DFT results

GGA-PBEsol predicts that K2SeSnTe3Zn (space group Cm, monoclinic) has an average DOS within approximately ±0.2 eV of the Fermi level of 0.127 states/eV per atom.
GGA-PBEsol gives MgY4Ga3 (space group P4/mmm) (remark: without LO-TO splitting) a maximum zone-center phonon frequency (no LO-TO splitting) of 258 cm⁻¹.